Ga4Al3P7 (Imm2), Pb_Ga defect (site 2 of 2), 1 in 8 / PET-MAD-S 1.6 (machine-learned potential) / substitution energy: 1.93 eV
TaB2 (tantalum diboride) (P-3m1), Rh_Ta defect, 1 in 18 / mBEEF (remark: doubtful: it includes the strain energy of another functional's geometry) / substitution energy: 1.32 eV
ZrSiC2 (P3m1), In_Zr defect, 1 in 9 / r2SCAN+D3(BJ)-ATM+SOC / substitution energy: 3.02 eV
ordered Cs2S0.5Se0.5 (R-3m), N_S defect, 1 in 4 / DFT (PBEsol) / substitution energy: 5.42 eV
Cs2NaLi3As2 (Pm), K_Na defect, 1 in 4 / r2SCAN meta-GGA / substitution energy: 0.42 eV
MoAlB4 (Immm), C_B defect, 1 in 16 / DFT (PBEsol) / substitution energy: 1.59 eV
La2PdSi3 (P6/mmm), As_Si defect, 1 in 12 / MACE-MPA-0 (machine-learned potential) / substitution energy: -0.33 eV
Al2NP (P3m1), Se_P defect (site 2 of 2), 1 in 8 / HSE06 hybrid DFT (remark: doubtful: it includes the strain energy of another functional's geometry) / substitution energy: 0.39 eV
Co3Si (P63/mmc), Cu_Co defect, 1 in 18 / PET-OMat-S (machine-learned potential) / substitution energy: 0.37 eV
rock-salt HfN (Fm-3m), Lu substituting for Hf, 1 in 27 / r2SCAN+SOC (remark: doubtful: it includes the strain energy of another functional's geometry) / substitution energy: -0.53 eV
Ge4Si3 (Cm), In substituting for Ge (site 6 of 8), 1 in 24 / r2SCAN meta-GGA (remark: doubtful) / substitution energy: 0.80 eV
MgTiZn (P4/nmm), In substituting for Mg, 1 in 8 / BEEF-vdW (remark: doubtful: it includes the strain energy of another functional's geometry) / substitution energy: 0.13 eV
Na4Ag2PSb (Amm2), S_Sb defect, 1 in 4 / TM (remark: doubtful: it includes the strain energy of another functional's geometry) / substitution energy: -0.57 eV
Cu2HgSiS2Se2 (C2), B_Si defect, 1 in 4 / HSE06 hybrid DFT / substitution energy: 1.82 eV
Cu7Al6 (R-3m), Ag_Cu defect (12-fold site), 1 in 28 / HSE06 hybrid DFT (remark: doubtful: it includes the strain energy of another functional's geometry) / substitution energy: 0.57 eV
AgZn2InTe4 (I-42m), Au_Zn defect, 1 in 8 / r2SCAN meta-GGA / substitution energy: 1.44 eV
CaPd6Bi (P4/mmm), Sr_Ca defect, 1 in 4 / MS2 (remark: doubtful: it includes the strain energy of another functional's geometry) / substitution energy: 0.78 eV
NbAu2 (P6/mmm), Pd substituting for Nb, 1 in 9 / HSE06 hybrid DFT (remark: doubtful) / substitution energy: 0.74 eV
Sc3Pt7Si4 (P-1), Nb_Sc defect (16-fold site), 1 in 6 / DFT (PBEsol) / substitution energy: 1.93 eV
Cu3SbSe4 (I-42m), Ir_Sb defect, 1 in 4 / DFT (PBEsol) / substitution energy: 0.90 eV
Ti2Ru3RhAl2 (Pmm2), W_Ru defect (next to 2 Al, 2 Rh, 4 Ru and 6 Ti), 1 in 12 / DFT (PBEsol) / substitution energy: 2.30 eV
Nb3Te (Pm-3n), Br_Te defect, 1 in 16 / rMS-RPBEl (remark: doubtful: it includes the strain energy of another functional's geometry) / substitution energy: 3.09 eV
HfPd2Ag (P4/mmm), Ta_Hf defect, 1 in 8 / r2SCAN+SOC (remark: doubtful: it includes the strain energy of another functional's geometry) / substitution energy: 1.63 eV
Ag5CuAl4 (Pm), Au_Ag defect (site 4 of 5), 1 in 20 / DFT (PBEsol) / substitution energy: -0.47 eV